DFT results

Task: estimate the hybrid DFT (HSE06) result for Rh2Sn3Pb (Fmm2).
Answer: volume 20 Å³ per atom